| crystal | space group | system | theory | remark | result |
|---|---|---|---|---|---|
| Sc₂Rh₃Zn | P-3m1 | - | r2SCAN meta-GGA | - | degree of current spin polarization (negative when minority-spin dominated) 0.00 %; smallest unscreened plasma frequency for any polarisation direction 4.46 eV; ħω_p (largest principal component) 4.72 eV; product of bulk resistivity and electron mean free path 17.7 10⁻¹⁶ Ω m²; resistivity × electron MFP, best axis 17.2 10⁻¹⁶ Ω m²; ρ0λ along the worst transport axis 18.8 10⁻¹⁶ Ω m² |
| Cu₂CdGeTeS₃ | Cm | temperature: 600, carriers: holes, doping: 19 | AMSET, without screening, in r2SCAN with spin-orbit coupling | - | AMSET hole drift mobility at T = 600 K 16 cm² V⁻¹ s⁻¹; Seebeck coefficient calculated with AMSET at 600 K and a hole concentration of 10¹⁹ cm⁻³ 483 μV/K; AMSET power factor S²σ at optimal hole doping at 600 K 24.5 μW/(cm K²) |
| Na₂AuSb | Cmcm | - | r2SCAN meta-GGA | - | total magnetic moment per atom 0.00 μB/atom |
| Zr₃Ti₂Ge₃ | P6₃/mcm | - | r2SCAN+rVV10 | - | enthalpy of formation -0.90 eV per atom |
| K2AgIrCl6 | P-3m1 | - | an independent-particle absorption spectrum (r2SCAN+rVV10, shifted to HSE06's gap) | - | calculated absorption onset relative to the band gap 0.44 eV; birefringence at 589 nm 0.045; RI at 589 nm 1.84 |
| Ni₃O(OH)₄ | Pnma | - | r2SCANh | the magnetic order is undecided | total magnetic moment per atom 0.00 μB/atom |
| CaHo2Zn3 | P4/mmm | - | r2SCAN meta-GGA | - | V/N 22.6 Å^3/atom |
| Er₃Tl | Pnma | - | r2SCAN meta-GGA | 4f moments left out | maximum local moment m_max 0.23 μ_B; saturation magnetization 0.18 T; magnitude of the spin polarization at the Fermi level 47 %; energy advantage of parallel spin alignment over the best alternative arrangement 15 meV per magnetic atom |
| La₃InTe₆ | Cmc2₁ | - | a fit to the RPA's screening (on r2SCAN's bands) | - | reciprocal screening length 1.17 Å⁻¹ |
| La₂N₂S | C2/c | - | r2SCAN+rVV10 | - | ρ 5.94 g/cm³; formation energy ΔEcp relative to the most competing phases -53 meV/atom; atomisation energy per atom 6.07 eV per atom |
| BaH(OH) | Pnma | - | G0W0 with spin-orbit coupling | - | calculated band gap 6.06 eV |
| SnO(SO₄) | C2/c | - | r2SCAN+rVV10 | - | ρ 4.23 g/cm³; formation energy ΔEcp relative to the most competing phases 30 meV/atom; atomisation energy per atom 4.50 eV per atom |
| TlAgTe₃ | C2/c | - | Meep, on r2SCAN with the gap of HSE06 | - | extinction ratio of the wire-grid polariser at a wavelength of 365 nm 30.7 dB; 365 nm transmittance as a wire-grid polarizer 65 % |
| ZrMoN₂ | P6₃/mmc | - | r2SCAN+rVV10 | - | total magnetic moment per atom 0.00 μB/atom |
| LiCu | Fd-3m | - | r2SCAN meta-GGA | - | r2SCAN square-wire resistivity ρ (w = 8 nm, T = 300 K, any SOC correction included) 22.9 uOhm cm; electron Drude lifetime τD at T = 300 K from r2SCAN, with spin–orbit correction if any 9.3 fs; ρph(77 K) from Ziman's resistivity formula 1.86 uOhm cm; plasma energy ħω_p calculated with r2SCAN, including any SOC shift 6.85 eV; phonon-limited TCR at 300 K (r2SCAN, including any SOC correction) 0.370 % per K; ratio of worst-direction to best-direction resistivity in r2SCAN, after any SOC correction 1.00 |
| Mg4TeS3 | R3m | - | r2SCAN+rVV10 | - | total magnetic moment per atom 0.00 μB/atom |